zinc-blende ZnS, Ru<sub>Zn</sub> center | r2SCAN with HSE06 band edges | zero-phonon line for electron capture in charge state +1: 1.91 eV | relaxation energy for electron capture in charge state +1: 0.36 eV | average vibrational quantum for electron capture by a centre of charge +1: 29 meV | lower limit of the Huang-Rhys parameter for electron capture at q = +1: 12.5 | configuration-coordinate crossing-point barrier for electron capture by the +1 charge state: 1.67 eV | photoluminescence linewidth at room temperature for recombination of a conduction-band electron with the defect in charge state +1: 0.34 eV
luzonite AlGa<sub>3</sub>As<sub>4</sub> [P-43m], W<sub>i</sub> center, alloy with ordered site occupancies | r2SCAN with HSE06 band edges (remark: a lower state may be missing) | 0–0 transition energy for hole capture starting from charge state 0: 0.88 eV | relaxation energy E<sub>rel</sub> (hole capture, initial charge 0): 0.14 eV | mean phonon energy E<sub>ph</sub> for capture of a hole by the 0 charge state: 26 meV | Huang–Rhys factor (lower bound) for hole capture in the 0 charge state: 5.6 | classical activation energy for non-radiative capture of a hole by the defect with charge 0: 0.94 eV | PL FWHM (300 K, hole capture, initial charge 0): 0.21 eV
gallium aluminum nitride GaAl<sub>7</sub>N<sub>8</sub> [Cm], Au<sub>Al</sub> center, ordered-alloy cell, site 2a, N coordination number 4, mean interatomic distance to these N atoms 1.90 Å | HSE | 0–0 transition energy for hole capture starting from charge state -2: 2.72 eV | relaxation energy E<sub>rel</sub> (hole capture, initial charge -2): 0.58 eV | mean phonon energy E<sub>ph</sub> for capture of a hole by the -2 charge state: 72 meV | classical activation energy for non-radiative capture of a hole by the defect with charge -2: 1.97 eV | E<sub>em</sub> (radiative h⁺ capture, initial charge -2): 2.14 eV | PL FWHM (300 K, hole capture, initial charge -2): 0.51 eV
α-TeO2 [P41212], interstitial Au | r2SCAN with HSE06 band edges (remark: a lower state may be missing; the carriers may be the host's own) | zero-phonon line for electron capture in charge state 0: 2.16 eV | relaxation energy for electron capture in charge state 0: 0.85 eV | average vibrational quantum for electron capture by a centre of charge 0: 43 meV | lower limit of the Huang-Rhys parameter for electron capture at q = 0: 19.8 | configuration-coordinate crossing-point barrier for electron capture by the 0 charge state: 0.51 eV | photoluminescence linewidth at room temperature for recombination of a conduction-band electron with the defect in charge state 0: 0.54 eV
tetragonal TiPbO<sub>3</sub> [P4mm], Br<sub>O</sub> center, substitutional site 1b, coordination number 1 with Ti ligands, mean bond length at the site 1.76 Å | DD-RSH-CAM (remark: this method missed its lab check on levels) | 0–0 transition energy for hole capture starting from charge state 0: 2.40 eV | relaxation energy E<sub>rel</sub> (hole capture, initial charge 0): 0.96 eV | mean phonon energy E<sub>ph</sub> for capture of a hole by the 0 charge state: 84 meV | Huang–Rhys factor (lower bound) for hole capture in the 0 charge state: 11.5 | classical activation energy for non-radiative capture of a hole by the defect with charge 0: 0.53 eV | E<sub>em</sub> (radiative h⁺ capture, initial charge 0): 1.43 eV
scandium aluminum nitride ScAl<sub>7</sub>N<sub>8</sub> [Cm], Nb<sub>Al</sub> center, ordered-alloy cell, site 2a, N coordination number 4, mean interatomic distance to these N atoms 1.91 Å | DD-RSH-CAM | 0–0 transition energy for hole capture starting from charge state +1: 3.27 eV | relaxation energy E<sub>rel</sub> (hole capture, initial charge +1): 0.81 eV | mean phonon energy E<sub>ph</sub> for capture of a hole by the +1 charge state: 91 meV | Huang–Rhys factor (lower bound) for hole capture in the +1 charge state: 8.9 | classical activation energy for non-radiative capture of a hole by the defect with charge +1: 1.88 eV | E<sub>em</sub> (radiative h⁺ capture, initial charge +1): 2.46 eV
MgZnO2 [Pmc21], interstitial C, an ordered alloy | r2SCAN with HSE06 band edges (remark: a lower state may be missing; a charge may not be stable) | 0–0 transition energy for hole capture starting from charge state +1: 2.34 eV | relaxation energy E<sub>rel</sub> (hole capture, initial charge +1): 1.43 eV | mean phonon energy E<sub>ph</sub> for capture of a hole by the +1 charge state: 71 meV | classical activation energy for non-radiative capture of a hole by the defect with charge +1: 0.15 eV | PL FWHM (300 K, hole capture, initial charge +1): 0.80 eV
cubic Dy<sub>2</sub>O<sub>3</sub>, Nb<sub>Dy</sub> center, at the 8a Wyckoff position with 6 O nearest neighbours, average distance 2.28 Å | HSE | 0–0 transition energy for hole capture starting from charge state +1: 3.60 eV | relaxation energy E<sub>rel</sub> (hole capture, initial charge +1): 1.08 eV | mean phonon energy E<sub>ph</sub> for capture of a hole by the +1 charge state: 70 meV | Huang–Rhys factor (lower bound) for hole capture in the +1 charge state: 15.3 | classical activation energy for non-radiative capture of a hole by the defect with charge +1: 1.48 eV | E<sub>em</sub> (radiative h⁺ capture, initial charge +1): 2.53 eV
hafnon (HfSiO<sub>4</sub>), Ni<sub>Hf</sub> center | r2SCAN with HSE06 band edges (remark: this method missed its lab check on levels) | zero-phonon line for electron capture in charge state -1: 5.25 eV | relaxation energy for electron capture in charge state -1: 0.95 eV | average vibrational quantum for electron capture by a centre of charge -1: 68 meV | lower limit of the Huang-Rhys parameter for electron capture at q = -1: 13.9 | configuration-coordinate crossing-point barrier for electron capture by the -1 charge state: 4.86 eV | photoluminescence linewidth at room temperature for recombination of a conduction-band electron with the defect in charge state -1: 0.64 eV
Al<sub>8</sub>SbAs<sub>7</sub> [F-43m], Sn<sub>As</sub> center, ordered alloy, 24g site, CN = 4 (Al), mean bond 2.47 Å | r2SCAN with HSE06 band edges (remark: this method missed its lab check on levels) | 0–0 transition energy for hole capture starting from charge state -1: 0.85 eV | relaxation energy E<sub>rel</sub> (hole capture, initial charge -1): 0.18 eV | classical activation energy for non-radiative capture of a hole by the defect with charge -1: 0.65 eV
magnesium zinc selenide MgZn<sub>3</sub>Se<sub>4</sub> [P-43m], Fe<sub>Zn</sub> center, alloy with ordered site occupancies | HSE (remark: this method missed its lab check on levels) | zero-phonon line for electron capture in charge state +1: 2.21 eV | relaxation energy for electron capture in charge state +1: 0.30 eV | average vibrational quantum for electron capture by a centre of charge +1: 28 meV | lower limit of the Huang-Rhys parameter for electron capture at q = +1: 10.9 | configuration-coordinate crossing-point barrier for electron capture by the +1 charge state: 3.02 eV | PL peak position for radiative electron capture by the +1 charge state: 1.91 eV
zircon (ZrSiO<sub>4</sub>), C<sub>Si</sub> center | HSE | zero-phonon line for electron capture in charge state +1: 5.14 eV | relaxation energy for electron capture in charge state +1: 1.58 eV | average vibrational quantum for electron capture by a centre of charge +1: 58 meV | lower limit of the Huang-Rhys parameter for electron capture at q = +1: 27.1 | configuration-coordinate crossing-point barrier for electron capture by the +1 charge state: 2.00 eV | PL peak position for radiative electron capture by the +1 charge state: 3.56 eV